* Sn impurity at the coincidence-matched Ru(0001)/bilayer-graphene heterointerface, one solute atom per 0.82 nm², matched at 13:16 surface cells, rotated by 13.9°, graphene strained by -1% and -1%: r2SCAN+rVV10 (remark: not checked against measurements; an idealized interface, with no sites tried inside the graphene) free-surface segregation energy from a substitutional site in bulk Ru (negative if bound) (solute on the graphene fracture surface) 2.27 eV
* Ni at the coincidence boundary between Ru (0001) and WC-prototype TaN (0001) terminated by N, one solute atom per 1.01 nm², matched at 16:13 surface cells, rotated by 13.9°, TaN strained by 2.2% and 2.2%: r²SCAN (remark: not checked against measurements; an idealized interface, with no sites tried inside the TaN; the fracture surfaces are metastable) free-surface segregation energy from a substitutional site in bulk Ru (negative if bound) (solute on the TaN fracture surface) -0.35 eV
* interfacial Si at coincident Ru(0001)/TiN(001), one solute atom per 1.01 nm², matched at 16:11 surface cells, rotated by 4.3°, TiN strained by 3.1% and -0.2%: r²SCAN (remark: not checked against measurements; an idealized interface, with no sites tried inside the TiN) free-surface segregation energy from a substitutional site in bulk Ru (negative if bound) (solute on the Ru fracture surface) -1.24 eV
* Ag at the coincidence-site interface formed by Ru(0001) and 3C-SiC(111) with Si termination, one solute atom per 0.76 nm², matched at 4:3 surface cells, rotated by 30°, SiC strained by 1.4% and 1.4%: r²SCAN (remark: not checked against measurements; an idealized interface, with no sites tried inside the SiC) free-surface segregation energy from a substitutional site in bulk Ru (negative if bound) (solute on the Ru fracture surface) -1.78 eV
* Zr at the Σ7 (0001) twist grain boundary in hcp Ru, one solute atom per 1.33 nm²: r²SCAN (remark: not checked against measurements) free-surface segregation energy from a substitutional site in bulk Ru (negative if bound) (solute at its most stable site on either fracture surface) -1.49 eV
* S at the coincidence interface of Ru(0001) with bcc Ta(110), one solute atom per 0.76 nm², matched at 6:5 surface cells, rotated by 19.5°, Ta strained by 0.2% and -1.8%: r²SCAN (remark: not checked against measurements; an idealized interface, with no sites tried inside the Ta; the conductor would break within itself first) free-surface segregation energy from a substitutional site in bulk Ru (negative if bound) (solute on the Ta fracture surface) -5.67 eV